V₂B₃ (Cmcm), r2SCAN structure, axes c < a < b by DFT (PBEsol) -> ρ₀λ product along a (constant mean free path approximation) 10.6 ×10⁻¹⁶ Ω m², ρ₀λ product along b (constant mean free path approximation) 13.1 ×10⁻¹⁶ Ω m², ρ₀λ product along c (constant mean free path approximation) 7.90 ×10⁻¹⁶ Ω m², resistivity × mean free path (constant MFP, based on direction-averaged conductivity) 10.1 ×10⁻¹⁶ Ω m²
reaction Ru(C6H6)(chd)* → Ru(chd)* + C6H6* on Ru(0001) precovered with 1.3 chd per nm², 1.59 nm² cell, chd: 1,3-cyclohexadiene by harmonic transition-state theory on rev-vdW-DF2 (remark: this method missed its lab check on clean surfaces' barriers; the search may have missed a lower arrangement of the layer; the path may rise further; only an estimate, as no saddle converged; may be too fast, as any rise to the separated fragments isn't counted) -> log10 kf(200 °C) in s⁻¹ 3.6, log10 kf(300 °C) in s⁻¹ 5.2, log10 kf(400 °C) in s⁻¹ 6.3
(2×1)-reconstructed Si(100) carrying one H on every dimer atom, etch step (*Ge)(*Si)(*SiH)SiF + HF(g) + H2O(g) → (*Ge)(*Si)SiF2 + *SiH2 + H2O(g) (HF breaking the Si-Si dimer bond, with H2O as the proton's relay; Ge in place of one of the site's Si neighbours), 1.18 nm² cell by transition-state theory on r2SCAN+rVV10 (remark: this method missed its lab check on barriers) -> log10 of the first-order rate constant in s⁻¹ for reaction of the adsorbed reactant at 25 °C -4.7, log10 of the first-order rate constant in s⁻¹ for reaction of the adsorbed reactant at 250 °C 2.0, log10 of the first-order rate constant in s⁻¹ for reaction of the adsorbed reactant at 600 °C 5.6
amorphous InGaZnO₄ (a-InGaZnO₄), Ga atom (bonded to 5 O at 1.88 to 1.96 Å), defect-free, quenched sample 1 by r2SCAN with semicore states (remark: such values missed their lab check; a learned potential made the glass) -> C_Q(⁷¹Ga) 21.7 MHz
Ni(111) (clean surface), ordered monolayer of the thiol C2H6S (R-SH → RS* + ½ H2, R = ethyl), 3.85 molecules per nm², 1 per cell by rev-vdW-DF2 (remark: not checked against measurements) -> grafting energy per molecule from the vapour onto the ungrafted surface (favourable when negative) -1.76 eV, energy change per unit area on reaction of the gas with the uncoated surface (negative if energy is released) -6.8 eV/nm², substrate workfunction (WF) before SAM deposition 5.37 eV
HfSiO4 (I41/amd), interstitial Ru by hybrid DFT (HSE06) -> distance between Ru and its nearest neighbor O in the +4 charge state 1.94 Å, distance between Ru and its nearest neighbor O in the +3 charge state 1.98 Å, distance between Ru and its nearest neighbor O in the +2 charge state 2.03 Å, distance between Ru and its nearest neighbor O in the +1 charge state 2.04 Å, distance between Ru and its nearest neighbor O in the 0 charge state 2.02 Å, distance between Ru and its nearest neighbor O in the -2 charge state 2.05 Å
AlBrCl on the Al/Sc-terminated (111) surface of Al₃Sc by RPBE//rev-vdW-DF2 (remark: the same calculation in rev-vdW-DF2 missed its lab check) -> E_f (vs. Al(s), HBr(g), HCl(g), H₂(g)) -2.73 eV
reaction Co(acac)3(g) + 1/2 Si2H6(g) → CoSi(s) + 9/4 CH3CHCHC(CH3)O(g) + 15/4 CO(g) + 3 H2(g), acac: acetylacetonate by optB88-vdW//rev-vdW-DF2 (remark: this method missed its lab check, putting depositions too far uphill) -> ΔE_elec of reaction 5.28 eV, free energy change of the reaction at 200 °C, 1 bar of each gas -1.01 eV, free energy change of the reaction at 300 °C, 1 bar of each gas -2.16 eV, free energy change of the reaction at 400 °C, 1 bar of each gas -3.30 eV
surface-bound Ta(CH₂)(CH₃) on aluminum-terminated Al₃Ta(110) by rev-vdW-DF2 -> shortest bond from adsorbate Ta to surface Ta 2.63 Å, shortest Ta–Al bond length between adsorbate and surface 2.72 Å, shortest C–Al bond length between adsorbate and surface 2.15 Å, longest Ta-C bond length in the adsorbate 2.27 Å, longest C-H bond length in the adsorbate 1.11 Å
interstitial O in a stack of amorphous HfO2 between TiN(001) electrodes with 5.2 more O per nm², 2.3 Å inside the electrode from interface 1, 8.6×10¹³ per cm² by DFT (PBEsol) (remark: one site in one model; the defect moves or rebonds away from this site; not checked against measurements) -> ΔEf at the gate-electrode Fermi level, O₂ molecules as reference 0.32 eV
(0001)-oriented β-Si₃N₄ with surface concentrations of 6.0 × 10¹⁴ NH₂/cm² and 6.0 × 10¹⁴ NH/cm², Si atom (in C3H7Cl2Si; bonded to C and 2 Cl, and to N of the surface) of the adsorbed product of the step N-H* + Si(nPr)Cl3 → N-Si(nPr)Cl2* + HCl, coverage 0.67 per nm² by r2SCAN on r2SCAN+rVV10 geometries (remark: the product may have lower forms) -> ground-state QTAIM charge of Si 2.90 e, Bader charge on Si in the core-hole state, including the charge of the hole 2.32 e, gain in QTAIM electron population of the adsorbate due to the core hole (exaggerates the charge transfer) 0.36
bare (110) face of tungsten, reaction MoCl5 → MoCl4* + Cl* at a full inhibitor layer of 3-hexyne (bound by hexyne → C6H9* + ½ H2; 3.4 per nm²), 1.48 nm² cell, gas at 10 Pa by transition-state theory on optB88-vdW//r2SCAN+rVV10 (remark: not checked against measurements; each molecule is taken to wait as the bound ion; from a constrained structure, not a true saddle; the adsorbed precursor is ionized, so this holds only at about one per cell; the inhibitors move aside, over an unknown barrier; the top may be a constrained point on the way into the layer; with estimated vibrations) -> kB T² d ln k/dT for the reaction from the adsorbed state at 400 °C 1.93 eV, lg(k/s⁻¹) for the reaction starting from the adsorbed state, 400 °C -2.3, log10 of the site-normalised forward rate (s⁻¹) at 400 °C, reverse step neglected -5.1
bare α-quartz SiO2(0001), closed by siloxane bridges by HSE06+D3(BJ)//r2SCAN+rVV10 (remark: a thin slab's edges, which may be those of its other face) -> valence band maximum relative to the vacuum level -9.68 eV, conduction band minimum relative to the vacuum level -1.99 eV
F at the Mo Σ3 (112) symmetric tilt GB with [1-10] tilt axis (bcc), most stable site, one solute atom per 0.73 nm² by DFT (r2SCAN) -> nearest Mo neighbour distance from the F solute 2.09 Å, net atomic charge of the F solute (Bader) -0.83 e, atomic volume of the F solute (Voronoi) 10.9 Å^3
bare TiN(100) surface, surface Ti atom (bonded to 5 N, and to Cl of the adsorbate; level with the adsorbate-free surface's top heavy atom) beside reacted SiMe3Cl (split into C3H9Si (on N and Ti) and Cl (on Ti)), coverage 0.86 per nm² by r2SCAN+rVV10 (remark: other products may be lower) -> distance from Ti to its nearest bonded N neighbour 2.10 Å, longest Ti–N bond length 2.16 Å, distance from surface Ti to the bonded Cl atom of the adsorbate 2.40 Å
atomic hydrogen adsorbed on iridium (111) with fluorine preadsorbed at 11.6 atoms/nm², 1.03 nm² cell by optB88-vdW//rev-vdW-DF2 (remark: the same calculation in rev-vdW-DF2 missed its lab check on clean surfaces) -> ΔE_form, H₂(g) reference -0.43 eV, ΔE_ads relative to the clean surface (positive = weaker adsorption) 0.04 eV
Ta_W point defect in 1L Janus WSSe (2H), free-standing by rev-vdW-DF2 -> stable charge state at midgap Fermi level -1 e
interstitial H at the coincidence interface of RuAl(110) with Ta-terminated WC-type TaN(0001), most stable interstitial site, one solute atom per 1.51 nm², matched at 6:10 surface cells, rotated by 24.7°, TaN strained by 1.6% and -0.5% by DFT (r2SCAN) (remark: not checked against measurements; an idealized interface, with no sites tried inside the TaN) -> segregation energy, E_seg, with the solute at an interstitial site in bulk RuAl as reference (negative for attraction) -0.42 eV
aqueous species Co(C₂H₆O₇P₂)(H₂O)₄⁺, octahedral, singlet, ligand bound by 2 phosphoryl O, protonated at alcohol O and phosphoryl O ×2; ligand, in any protonation state: 1-hydroxyethane-1,1-diphosphonate by B3LYP-D4/C-PCM with no outer waters -> bond length from Co to the ligand's phosphoryl O 1.891 Å, shortest Co–OH2 bond length 1.924 Å, longest Co–OH2 bond length 1.942 Å
aqueous cleavage of the Si-F bond of Si(OH)3-F by water (helped by F⁻), 3 further explicit waters, etchant at 1 mol/L, associative path by r2SCAN-D4/SMD//B3LYP-D4 (remark: this method missed its lab check) -> Gibbs free energy barrier at 25 °C (largest rise from the reactants or any preceding minimum) 53.6 kJ mol⁻¹, common logarithm of the transition-state theory (TST) rate per bond per second in 1 molar etchant at 25 °C 3.4
gas-phase silylation TS for In(CH₃)₃ + SiH₂Cl₂ → In(SiHCl₂)(CH₃)₂ + CH₄, singlet path by ωB97X-D3(BJ) -> imag. freq. (abs. value) 1472 cm-1, In–H distance for the extra bond between the two reactants 1.90 Å, bond order (Mayer) of the additional In···H bonding interaction between the reactants 0.16, sum of Hirshfeld charges on the atoms of the first reactant 0.12 e
a-In–Ga–Zn–O with cation ratio In:Ga:Zn = 3:1:1, O atom (bonded to 2 In and 1 Ga; 2.62 Å from the defect) at an O vacancy (charge +2; the missing O was bonded to 1 In and 2 Ga; nearest metals Ga at 2.0 Å, In at 2.1 Å, Ga at 2.3 Å, Zn at 2.7 Å and In at 3.4 Å) by LAK on r2SCAN geometries (remark: such values missed their lab check; a learned potential made the glass) -> ¹⁷O quadrupolar coupling constant C_Q 3.84 MHz
transfer of one I atom from adsorbed SiI₃N(C(CH₃)(NCH(CH₃)₂))(CH(CH₃)₂) to the Ni-terminated δ-Ni₂Si(100) surface (cell axes b < a < c) to leave adsorbed SiI₂N(C(CH₃)(NCH(CH₃)₂))(CH(CH₃)₂) by harmonic transition-state theory on rev-vdW-DF2 (remark: this method missed its lab check on barriers; a lower, chelated state may have been missed; further bonds break past the saddle) -> log10 kf(200 °C) in s⁻¹ 11.9, log10 kf(300 °C) in s⁻¹ 12.0, log10 kf(400 °C) in s⁻¹ 12.1
gas-phase DEA reaction AlClBr + e⁻ → AlBr⁻ + Cl by B2GP-PLYP-D3(BJ)//ωB97X-D3(BJ) (remark: not checked against measurements) -> thermochemical reaction threshold ΔE(0 K) 2.78 eV
Σ3 (77-5)/(-1 -1 11)[1-10] ATGB in fcc Ag by DFT (r2SCAN) (remark: may depend on the cell's size) -> distance from the center of the largest interstitial hole to the nearest nucleus 2.20 Å
wz-AlN:Mg,Ta with 25% Mg and 12.5% Ta as percentages of all cation sites, (0001) film at -2% biaxial strain, one quasi-random Al30Mg12Ta6N48 cell by DFT (PBEsol) (remark: the same calculation in r2SCAN+rVV10 missed its lab check) -> basal-plane high-frequency permittivity ε∞,11, 3 ∥ c 5.19, εzz^∞ (z ∥ c) 5.60
production of OCH₂CF₃⁻ plus AlCl₂ by dissociative attachment of a free electron to vapor-phase AlCl₂(OCH₂CF₃) by r2SCAN-D4//ωB97X-D3(BJ) (remark: not checked against measurements) -> thermochemical reaction threshold ΔE(0 K) 2.42 eV
amorphous HfO₂ with 6.7×10¹⁴ OH/cm², reaction OH* + pyrrole → NC4H4* + H2O, 1.19 nm² cell, gas at 10 Pa by transition-state theory on optB88-vdW//r2SCAN+rVV10 (remark: r2SCAN+rVV10 missed its lab check on sticking probabilities; an approximate top, which may be no true saddle; one patch of a glass that a learned potential made) -> log10(r_net / s⁻¹) per site at 150 °C, competing reactions neglected -3.6, log10(r_net / s⁻¹) per site at 250 °C, competing reactions neglected -2.2, log10(r_net / s⁻¹) per site at 350 °C, competing reactions neglected -1.2, log10(r_net / s⁻¹) per site at 450 °C, competing reactions neglected -0.5
CCO* → CO* + C* on Co(0001) by rev-vdW-DF2 (remark: this method missed its lab check) -> barrier height from the adsorbed reactant to the transition state 0.66 eV
cuprous oxide (Cu₂O) (Pn-3m), Sb_{Cu} center, with the pure elements as reservoirs by rev-vdW-DF2 with HSE06 band edges (remark: not converged with the cell's size; not checked against measurements) -> defect formation energy E^f for a mid-gap Fermi level 1.26 eV, most stable charge state with the Fermi level at midgap 1 e
gas-phase reaction TiHCl3 → TiHCl2 + Cl by CCSD(T)//PBE0-D3(BJ) -> bond dissociation enthalpy at 298 K 409.9 kJ mol⁻¹
a-In–Ga–Zn–O with cation ratio In:Ga:Zn = 1:2:1, O atom (of a hydroxyl; neighbours Ga at 2.03 Å (which has 5 O), Ga at 2.05 Å (5 O), Zn at 2.22 Å (5 O); H at 0.981 Å; 0.98 Å from the defect) at interstitial H (charge +1; as a hydroxyl; nearest metals Ga at 2.4 Å, Ga at 2.4 Å, Zn at 2.4 Å, Ga at 2.7 Å and Zn at 2.9 Å) by HSE06 ΔSCF on r2SCAN geometries (remark: a learned potential made the glass; without the cell's charged background, about 0.2 eV higher per unit of positive charge) -> XPS chemical shift ΔEb of the O 1s level relative to its mean in the defect-free film 1.00 eV